Calculated properties

Mg4Pd7Si6 (Im-3m)
functional: DFT-r2SCAN
colour parameter L*: 85
CIELAB a*: 0.00
color parameter b*: 7
CIELAB chroma: 7

K2LiCdCl5 (Cmc2_1, No. 36)
functional: r2SCAN+rVV10
electron density-of-states effective mass: 0.52 m_e
CB effective density of states at 300 K: 9.3e+18 cm^-3
energy separation to the next conduction band: 0.45 eV
hole mass: 4.5 m_e
valence band DOS mass: 7.0 m_e
effective valence band density of states (300 K): 4.6e+20 cm^-3

TaPdAl (I4mm, No. 107)
functional: DFT-r2SCAN
absorption cross section per unit volume of a small sphere in water from 400 to 700 nm: 13 μm²/μm³
absorption cross section per unit volume of a small sphere in water from 700 to 1350 nm: 3.9 μm²/μm³

BaErAgS3 (C2/m, No. 12)
functional: DFT-r2SCAN
remark: 4f levels left out
dE_g/dP: -47.2 meV/GPa
calculated band-gap deformation potential dE_g/d ln V: 2.95 eV
calculated slope of the minimum direct gap vs. ln(V/V_0): 2.87 eV
bulk modulus of elasticity: 62.5 GPa

Cs3Tm3PuS8 (R-3m, No. 166)
functional: r2SCAN+rVV10
electron density-of-states effective mass: 6.0 m_e
CB effective density of states at 300 K: 3.7e+20 cm^-3
energy separation to the next conduction band of the same spin: 0.09 eV
energy separation to the opposite-spin conduction band minimum: 1.15 eV
hole mass: 1.9 m_e
valence band DOS mass: 1.9 m_e

ReAlSi (P4/nmm)
functional: r2SCAN shifted to the HSE06 gap + spin-orbit coupling
ordinary-ray index of refraction at a wavelength of 589 nm: 4.24
RI at 589 nm (along c): 4.72

La(OH)Se (P2_1/m, No. 11)
functional: DFT-r2SCAN
cell volume per atom: 19.8 Å³/atom

Sc4AsSe3 (Cmmm, No. 65)
functional: DFT-r2SCAN
average QTAIM atomic volume of Sc: 11.4 Å³
average QTAIM atomic volume of As: 29.6 Å³
average QTAIM atomic volume of Se: 29.5 Å³

LaFeB (P4/nmm, No. 129)
functional: r2SCAN+rVV10
D(E_F): 0.33 per eV per atom

ordered Ba0.75Sr0.25S (P4/mmm, No. 123)
functional: r2SCAN+rVV10
basal-plane hole effective mass: 0.86 m_e
hole effective mass along the c axis: 1.1 m_e

CaCuSb (P6_3/mmc, No. 194)
functional: DFT-r2SCAN
magnitude of the Cu quadrupole coupling constant: 38.6 MHz
highest-frequency Cu NQR line: 19.3 MHz
Sb-site V_zz: -4.96 ×10²¹ V/m²
EFG asymmetry parameter η at the Sb site: 0.00
magnitude of the Sb quadrupole coupling constant: 65.1 MHz
highest-frequency Sb NQR line: 19.5 MHz

NaTl3In2Br6 (C2/m, No. 12)
functional: r2SCAN+rVV10
hole effective mass at 5° from [10−1]: 0.48 m_e
hole effective mass at 4° from [101]: 1.2 m_e
hole effective mass along b: 2.1 m_e

CeYTe6 (Amm2, No. 38)
functional: r2SCAN+rVV10
orbital-resolved DOS at E_F for Ce 5d (eV⁻¹ per Ce atom): 0.052
orbital-resolved DOS at E_F for Ce 4f (eV⁻¹ per Ce atom): 1.23
orbital-resolved DOS at E_F for Y 4d (eV⁻¹ per Y atom): 0.030
orbital-resolved DOS at E_F for Te 5s (eV⁻¹ per Te atom): 0.014
orbital-resolved DOS at E_F for Te 5p (eV⁻¹ per Te atom): 0.19

ordered Mo3Ge0.75Si0.25 (Pmmm, No. 47)
functional: DFT-r2SCAN
intraband plasma frequency: 5.51 eV
RMS Fermi velocity: 6.09 ×10⁵ m/s
bulk resistivity × electron mean free path: 10.1 ×10⁻¹⁶ Ω m²
min. plasma freq.: 5.30 eV
plasma frequency along the direction where it is highest: 5.62 eV
figure of merit ρλ along the optimal transport axis: 9.62 ×10⁻¹⁶ Ω m²

OsTe2 (Pa-3, No. 205)
functional: DFT-r2SCAN
shear modulus G: 98.2 GPa
modulus of elasticity: 239 GPa
transverse contraction ratio: 0.22
ρ_calc: 11.1 g cm⁻³
bulk modulus of elasticity: 140 GPa
elastic anisotropy (universal index): 0.17

Ag2Au7Ga2 (Immm, No. 71)
functional: DFT-r2SCAN
R at λ = 450 nm: 62 %
R at λ = 550 nm: 75 %
R at λ = 633 nm: 80 %
R at λ = 650 nm: 80 %

ScPtSi3 (Cmmm, No. 65)
functional: DFT-r2SCAN
average QTAIM atomic volume of Sc: 11.6 Å³
average QTAIM atomic volume of Pt: 26.5 Å³
average QTAIM atomic volume of Si: 15.4 Å³

FrRbS2 (Imm2, No. 44)
functional: r2SCAN+rVV10
electron density-of-states effective mass: 0.96 m_e
CB effective density of states at 300 K: 2.4e+19 cm^-3
energy separation to the next conduction band: 1.44 eV
hole mass: 1.9 m_e
valence band DOS mass: 2.0 m_e
effective valence band density of states (300 K): 7.2e+19 cm^-3

Na2PdTeO6 (P-31c, No. 163)
functional: r2SCAN shifted to the HSE06 gap
direct absorption edge (α = 1 μm⁻¹): 3.53 eV
calculated excess of the optical onset over the energy gap: 0.12 eV
direct absorption edge (α = 10 μm⁻¹): 3.77 eV
direct absorption coefficient at 589 nm: 0.00 per μm
photovoltaic efficiency limit of a 0.5 μm film from direct optical transitions: 1.1 %

ordered LaMg0.2Zn0.8 (P4/mmm, No. 123)
functional: DFT-r2SCAN
intraband plasma frequency: 3.50 eV
RMS Fermi velocity: 3.75 ×10⁵ m/s
bulk resistivity × electron mean free path: 17.7 ×10⁻¹⁶ Ω m²
min. plasma freq.: 2.88 eV
plasma frequency along the direction where it is highest: 3.78 eV
figure of merit ρλ along the optimal transport axis: 15.8 ×10⁻¹⁶ Ω m²

Cs2Au2SeS (Amm2, No. 38)
functional: r2SCAN+rVV10
heat of formation: -0.87 eV/atom

LaNbRh2Sb2 (Pmn21)
functional: DFT-HSE06
calculated minimum vertical gap between the valence and conduction bands: 1.19 eV
calculated band gap in the presence of spin-orbit coupling: 1.01 eV
calculated E_g^dir (with SOC): 1.19 eV

Ca4RhAu2 (R-3m, No. 166)
functional: DFT-r2SCAN
unscreened free-carrier plasma energy ħω_p: 3.20 eV
smallest principal Drude plasma energy ħω_p: 3.09 eV
lowest-energy plasmon: 7.86 eV
Q_LSP (−ε′/ε″) at 633 nm: 0.51
opaque-surface solar absorptance α_sol: 35 %
visible light transmission (VLT) through a 10 nm film: 35 %

Ni5AuZn6 (Cmmm, No. 65)
functional: DFT-r2SCAN
interband ε_2 at 3 eV: 8.3
interband ε_2 at 5 eV: 6.4

Cs2NaLaCl6 (C2/m)
functional: r2SCAN+rVV10
hole effective mass along b: 2.7 m_e
hole effective mass at 2° from the c axis: 3.0 m_e
hole mass 2° off the bc-plane normal: 4.0 m_e

Rb2PbP4O12 (I-4, No. 82)
functional: DFT-r2SCAN
distance to the convex hull: 0.0 meV atom⁻¹
crystal binding energy relative to isolated atoms: 5.07 eV/atom
ρ_calc: 3.84 g cm⁻³
formation energy per atom including spin-orbit coupling: -2.314 eV/atom

SrRu2O8 (R-3, No. 148)
functional: DFT-r2SCAN
magnetic moment at the Ru site: 0.40 Bohr magnetons

Ba2Au3Zn4Ga (P-4m2, No. 115)
functional: DFT-r2SCAN
absorption cross section per unit volume of a small sphere in water from 400 to 700 nm: 20 μm²/μm³
absorption cross section per unit volume of a small sphere in water from 700 to 1350 nm: 4.4 μm²/μm³

CaMn2O4 (P2_1/m, No. 11)
functional: r2SCAN+U
electron effective mass at 21° from [101]: 0.83 m_e
electron effective mass at 10° from [10−1]: 9.3 m_e
m_e* along b: 15 m_e

Ti2Nb2Co (I4/mmm, No. 139)
functional: DFT-r2SCAN
occupation n_3d per Ti atom: 2.9
occupied Ti 3d band centre relative to E_F: -1.55 eV
occupation n_4d per Nb atom: 4.4
occupied Nb 4d band centre relative to E_F: -1.70 eV
occupation n_3d per Co atom: 7.8
occupied Co 3d band centre relative to E_F: -2.26 eV

Ag2ZrTeO6 (R-3, No. 148)
functional: DFT-r2SCAN
mean Bader charge on silver atoms: 0.69 e
mean Bader charge on zirconium atoms: 2.73 e
mean Bader charge on tellurium atoms: 3.51 e
mean Bader charge on oxygen atoms: -1.27 e

RbLi2TeCl (I4mm)
functional: r2SCAN+rVV10
heat of formation: -1.55 eV/atom